DFT (r2SCAN) gives tetragonal La₂PtZn₄Ge₃ (P4̄m2, no. 115) a formation energy per atom of -0.63 eV/atom.

DFT (r2SCAN) predicts that tetragonal YHgIn₂ (P4/mmm, no. 123) has a formation energy per atom of -0.50 eV/atom.

DFT (r2SCAN) predicts that NdErO2(CN2) (P3m1) has a formation energy per atom of -2.34 eV/atom.

DFT (r2SCAN) predicts that tetragonal LaY₁₂In₃ (P4/mmm, no. 123) has a formation energy per atom of -0.22 eV/atom.

DFT (r2SCAN) gives monoclinic CuAg₂In₄ (C2/m, no. 12) a formation energy per atom of -0.03 eV/atom.

DFT (r2SCAN) predicts that hexagonal ScCu₂Ga (P6₃/mmc, no. 194) has a formation energy per atom of -0.40 eV/atom.

r²SCAN+rVV10 gives triclinic MoH₅C₉O₃F₃ (P1, no. 1) a formation energy per atom of -0.56 eV/atom.

r²SCAN+rVV10 gives monoclinic Cs₂Cu₂CrTe₄ (C2/m, no. 12) a formation energy per atom of -0.65 eV/atom.

r²SCAN+U predicts that MnP3O9 (P-1) has a formation energy per atom of -2.29 eV/atom.

DFT (r2SCAN) predicts that orthorhombic Sc₃ZnN (Imma, no. 74) has a formation energy per atom of -1.11 eV/atom.

DFT (r2SCAN) predicts that RbY(SeO3)2 (Pnma) has a formation energy per atom of -1.94 eV/atom.

r²SCAN+rVV10 gives trigonal LiCaBiCl₆ (P3̄1c, no. 163) a formation energy per atom of -1.92 eV/atom.

DFT (r2SCAN) predicts that orthorhombic Sc₂NiPdGa₄ (Amm2, no. 38) has a formation energy per atom of -0.73 eV/atom.

DFT (r2SCAN) predicts that tetragonal CrRh₂Pd (P4/mmm, no. 123) has a formation energy per atom of -0.09 eV/atom.

DFT (r2SCAN) predicts that orthorhombic Ta₆Nb₅Pt (Immm, no. 71) has a formation energy per atom of -0.17 eV/atom.

r²SCAN+rVV10 gives ZnIn2Cl4 (P21/m) a formation energy per atom of -1.18 eV/atom.

DFT (r2SCAN) predicts that Pd5Au (C2/m) has a formation energy per atom of -0.03 eV/atom.

DFT (r2SCAN) gives triclinic Ni₃Rh₇ (P1̄, no. 2) a formation energy per atom of 0.04 eV/atom.

DFT (r2SCAN) predicts that Ni2Pd13 (P-1) has a formation energy per atom of 0.00 eV/atom.

DFT (r2SCAN) predicts that rhombohedral Mg₄Ag₂Al (R3̄m, no. 166) has a formation energy per atom of -0.07 eV/atom.

DFT (r2SCAN) predicts that orthorhombic RbTmBeS₃ (Cmcm, no. 63) has a formation energy per atom of -1.82 eV/atom.

r²SCAN+rVV10 gives rhombohedral Ba₈Pd₃Au (R3̄m, no. 166) a formation energy per atom of -0.44 eV/atom.

DFT (r2SCAN) gives monoclinic Ag₅TeS₆ (C2/m, no. 12) a formation energy per atom of -0.04 eV/atom.

DFT (r2SCAN) predicts that cubic NbFeNi₄ (F4̄3m, no. 216) has a formation energy per atom of -0.13 eV/atom.